DFT results

| crystal | space group | system | functional | remark | result |
|---|---|---|---|---|---|
| CuGa2Rh4Y | P4/mmm | - | MS0 | - | N(E) within ~0.2 eV of E_F 0.418 states/eV per atom |
| L12 FePd3 | Pm-3m | at 10 GPa | MS-PBEl | - | mean atomic volume 13.6 Å³/atom |
| Ti2Zr2N3 | C2/m | - | PBEsol | - | N(E) within ~0.2 eV of E_F 0.368 states/eV per atom; G_H 118.5 GPa; E_Hill 301.5 GPa; Hill-averaged Poisson ratio 0.272; longitudinal wave velocity of the polycrystalline aggregate 7.715 km/s; isotropic aggregate V_S 4.315 km/s |
| IrPS | P213 | - | r2SCAN | without LO-TO splitting | highest optical phonon frequency at Γ 473 cm-1 |
| Al2GeMgO6 | R3 | - | rigid-ion Morse (force field) | - | bulk modulus 229 GPa |
| As3In7P2Sb2 | R3m | - | r2SCAN+SOC | doubtful: it includes the strain energy of another functional's geometry | formation energy per atom -0.31 eV/atom |
| CHfN3Zr3 | Amm2 | on the lattice of Zr3NbCN3 | r2SCAN+SOC | - | N(E) within ~0.2 eV of E_F 0.263 states/eV per atom |
| SSc2Se | R-3m | - | PET-OMat-S (machine-learned potential) | - | bulk modulus 87 GPa |
| AuGaHf | F-43m | - | r2SCAN | - | mean atomic volume 20.0 Å³/atom |
| Zr2TaNbGe2 | Immm | +1.5% biaxial strain in the (001) plane | PBEsol | - | softest optical mode frequency at q = 0 (negative if unstable) 110.5 cm-1 |
| Cs2F4V | I4/mmm | - | LDA+U | - | highest spin magnetic moment among all atomic sites 2.694 μ_B |
| AlC2Nb2W | P3m1 | - | PBEsol | - | softest optical mode frequency at q = 0 (negative if unstable) 53.27 cm-1 |